Simulation summary

Calculations on a C atom (bonded to 2 O and C, and to Si of the surface) of intact adsorbed CF3COOH on clean Si(100)-p(2×2) surface with asymmetric dimers (coverage 0.85 × 10¹⁴ cm⁻²) with PBEsol ΔSCF on r2SCAN+rVV10 geometries (remark: at best metastable, as a reacted form is lower) yield a core-level C 1s binding energy (from the vacuum level of the adsorbate-free surface, calibrated to one measured line) of 292.25 eV. With rev-vdW-DF2, we obtain for the reaction Al(CH3)F* → Al(CH3)* + F* on Al-terminated Al3Ti(110) (remark: this method puts whole depositions too far uphill) a reaction energy (each species adsorbed separately) of 0.44 eV. Calculations on randomly distributed Ti vacancies in titanium monosilicide (Pnma, orthorhombic) (12% of Ti sites, equivalent to 6.2 per 100 total lattice sites) with LDA on PBEsol geometries yield a density of states at the Fermi level of 0.55 states/(eV atom). Calculations on a surface Hf atom (bonded to 6 O; 1.7 Å below the adsorbate-free surface's top heavy atom) beside reacted SiMe3Cl (split into C3H9Si (on N) and Cl (on Hf)) on monoclinic HfO2(001) after amination, with bridge-bonded NH2 at 3.8 nm⁻² and bridge-bonded OH at 3.8 nm⁻² (coverage 0.95 × 10¹⁴ cm⁻²) with r2SCAN ΔSCF on r2SCAN+rVV10 geometries (remark: its lab check passed, but had no case like this; the surface is metastable, as it has a lower form; its calibration, in a metal, may not carry over; other products may be lower; less sure for a transition metal in a compound) yield a core-level Hf 4f7/2 binding energy (from the vacuum level of the adsorbate-free surface, calibrated to one measured line) of 20.85 eV. With LAK on r2SCAN geometries, we obtain for an O atom (bonded to 1 Ga and 2 Zn; 2.87 Å from the defect) at interstitial H (charge -1; as a hydroxyl; nearest metals Ga at 2.4 Å, In at 2.6 Å, Ga at 2.7 Å, Ga at 2.9 Å and Zn at 3.1 Å) in amorphous InGaZnO4 generated with a cooling rate of 3 K/ps (remark: such values missed their lab check; a learned potential made the glass; metals trap two of the electrons, and in HSE06 such forms are almost never as stable as charge +1) a quadrupole coupling C_Q of ¹⁷O of 3.79 MHz. With LAK + Boltzmann transport with a constant relaxation time, we obtain for fcc lithium (r²SCAN geometry) (remark: the same calculation in r2SCAN missed its lab check on Hall coefficients for a constant mean free path) an ordinary weak-field Hall coefficient at 295 K (negative if electron-like) of -1.22 ×10⁻¹⁰ m³/C. Calculations on the surface reaction ZnF2_ads → ZnF_ads + F_ads on single-crystal W(110) with harmonic transition-state theory on r2SCAN+rVV10//rev-vdW-DF2 (remark: the same calculation in rev-vdW-DF2 missed its lab check on barriers; an adsorbate has partly split; no saddle, as the path falls straight to the products) yield a log10 of the forward rate constant in s⁻¹ (200 °C) of 12.8, a log10 of the forward rate constant in s⁻¹ (300 °C) of 12.7 and a log10 of the forward rate constant in s⁻¹ (400 °C) of 12.6. With r2SCAN+rVV10, we obtain for the etch step (*O)SiF3 + PF5(g) → *OPF4 + SiF4(g) (PF5 breaking the last Si-O back bond; once the site has reacted with 2 HF) on a-SiO2 (4.1 OH/nm²) (Si site, reactant r(Si-F) = 1.56, 1.57, 1.57 Å and r(Si-O) = 1.60 Å, rupture of the 1.60 Å bond, A_cell = 1.45 nm²) (remark: one patch of a glass that a learned potential made; one site of one small amorphous model; the surface is metastable, as it has a lower form) a length of the new O-P bond in the product of 1.55 Å. With r2SCAN, we obtain for Ge-substituted Pca2₁ ZrO2, 6.25% of cation sites (ε = +1% (biaxial), (111) film, Zr30Ge2O64 SQS supercell, uniform P reversal, oxygen moving across the cation planes via a Pbcm structure) (remark: not checked against measurements) a switching barrier of 182.7 meV per formula unit, an energy of the reversed state relative to the start, with the dopants left in place of 4.7 meV per formula unit and a spontaneous polarization (half the charge switched along c) of 81.3 μC/cm². With r2SCAN, we obtain for Pt on Ga's site in zinc-blende GaAs (F-43m) (net spin 2 μB at charge +1 and 3 μB at charge 0) (remark: the spin is unsure; this method missed its lab check) a transition level above valence band (+1/0) of 0.15 eV and a transition level below conduction band (+1/0) of 0.81 eV. Calculations on (1-ethyl-1,4-cyclohexadiene)(ethylbenzene)ruthenium adsorbed on a full inhibitor layer of trimethoxy(propyl)silane (bound by Si(nPr)(OMe)3 → SiC5H13O2* + CH3O*; 1.7 per nm²), less one molecule per cell, on clean TiN(100) (surface cell area 1.78 nm²) with optB88-vdW//r2SCAN+rVV10 (remark: not checked against measurements) yield a molecular adsorption energy (negative if bound) of -1.35 eV. Calculations on dissociative electron capture by gaseous InI3 to give InI2⁻ and atomic iodine with PBE0-D3(BJ)//ωB97X-D3(BJ) (remark: not checked against measurements) yield a thermochemical threshold energy at 0 K of -0.65 eV.